DFT results

compound & space group & system & method & remark & result \\
\hline
(101)-oriented alpha-cristobalite SiO2 with 4.9 Q3 Si-OH surface sites per nm² & - & band of the Si-O stretch of OH bonded to Hf and Si (one mode per cell) at the reacting site after the step Hf-O-H* + SiH3(NiPr2) → Hf-O-SiH3* + HNiPr2 (earlier: HfCl4 binds at O-H and loses Cl as HCl, then H2O replaces the grafted group's Cl with OH, releasing HCl (three times)), 1.6 nm² per periodic cell & r²SCAN+rVV10 & not checked against measurements; the product may have lower forms & IR band intensity per simulation cell (electric field along the surface normal) 89 km/mol \\
AlN (aluminum nitride) & - & (Y_Al–Ga_Al) defect complex, charge +1, spin 1/2, about C1 symmetry, nucleus: Al with 4 N at 1.85 to 1.95 Å, 1.95 Å from the atom with the most spin & HSE06 & the isotropic part lacks core polarization & smallest-magnitude principal component of A(²⁷Al) -19.0 MHz; ²⁷Al principal hyperfine constant Aii (middle in magnitude) -21.4 MHz; aluminum-27 A-tensor principal value with the largest magnitude -22.1 MHz \\
inward diffusion of H at the Si-terminated MnP-type RhSi(011) surface & - & axes b < a < c, the most weakly bound atom of an adsorbed layer of 10.1 H atoms/nm² (8 per cell), with the others left on the surface, from its most stable site up to 2.15 Å deep to that 2.15 to 4.3 Å deep & r²SCAN+rVV10 on rescaled rev-vdW-DF2 geometries & not checked against measurements & effective barrier for the overall process, ZPE not included 0.61 eV \\
F occupying the oxygen site in amorphous 5:1:3 In-Ga-Zn oxide & - & O site, d(O–Zn) = 1.90, 2.10 Å and d(O–In) = 2.11, 2.15 Å in the pristine structure & r2SCAN & a learned potential made the glass; not checked against measurements; one site in one model & Fermi level, counted upwards from the conduction band minimum, at which the ion takes two electrons and parts into a neutral O vacancy and a distant ion (charge +1) 0.94 eV \\
surface step SiCH3* + H* → CH4* + Si* over Co/Si-terminated CoSi2(110) & - & - & optB88-vdW//rev-vdW-DF2 & the same calculation in rev-vdW-DF2 missed its lab check & reaction barrier referenced to the separately adsorbed reactants 2.20 eV \\
Fe_3 cluster supported on bare rutile TiO2(110) & - & lowest-energy structure lying parallel to the surface & r²SCAN+rVV10 & depends on the slab's thickness & shortest Fe-Fe bond length in the cluster 2.35 angstrom; min. distance to a surface oxygen atom 1.99 angstrom; Q_Bader of the cluster 1.73 e; net Hirshfeld spin moment of the cluster 9.7 μB; adhesion energy from a single-point free-cluster reference at the supported geometry (positive if bound) 5.71 eV \\
wurtzite ZnS doped with 8.33% Cd on the cation sites & - & zero pressure, one Zn44Cd4S48 SQS & r²SCAN+rVV10 & - & cell volume per cation 39.58 Å3; c/a 1.641; ū (cell-averaged internal parameter) 0.3742 \\
the gas-phase ligand exchange W(CH3)6 + Zn(C2H5)2 → W(C2H5)(CH3)5 + Zn(C2H5)(CH3) & - & - & transition-state theory with Eckart tunneling on ωB97M-V//ωB97X-D3(BJ) & not checked against measurements; overstated, as the saddle lies below the reactants & log₁₀ reaction probability per collision (100 °C, high-pressure limit) -9.2; log₁₀ reaction probability per collision (200 °C, high-pressure limit) -9.0; log₁₀ reaction probability per collision (300 °C, high-pressure limit) -8.8; log₁₀ reaction probability per collision (400 °C, high-pressure limit) -8.6 \\
hydroxylated hexagonal La2O3(0001), with 10.0 OH per nm² & - & F atom (bonded to Mo, and to La of the surface; accepting 2 H bonds from O) of intact adsorbed MoF6, coverage 0.83 per nm² & r²SCAN ΔSCF on r²SCAN+rVV10 geometries & not checked against measurements; one of several forms of this termination; the surface is metastable, as it has a lower form; a bond of the surface opens; a little less sure, as it converged slowly & F 1s BE shift (reference: F attached to Mo in MoF6 vapor) -4.84 eV; core-hole screening part of the F 1s CLS relative to F bonded to Mo in an isolated MoF6 molecule -1.15 eV \\
hexagonal Al1 N1 Ti2 & P63/mmc, no. 194 & MAX phase, uniaxial tension along [2-1-10], all other stress components relaxed & r2SCAN & past the first instability in r2SCAN & smallest Christoffel matrix eigenvalue ρv² over all directions at 20% tensile strain -8.7 GPa; smallest Christoffel matrix eigenvalue ρv² over all directions at 22.5% tensile strain -200.8 GPa \\
a single W adatom on Mo(110) with Zn in a quarter of its top layer & - & - & PBEsol & the same calculation in r2SCAN+rVV10 missed its lab check on metal adatoms; the added element's arrangement is assumed & adatom binding energy relative to the free atom (negative = bound) -7.245 eV \\
V_O–2F complex near the interface of a-HfO2 on a-InGaZnO4 & - & depth in a-InGaZnO4 = 2.0 Å, relative to interface 2 & TASK & one site in one model; a metastable level in HSE06; the glass itself may hold the carrier; the defect moves or rebonds away from this site; involves a charge at which the stack's own anions bond to each other; the same calculation in HSE06 missed its lab check & trap energy ET − EV for the +2/+1 transition, with respect to the a-InGaZnO4 valence band 0.94 eV \\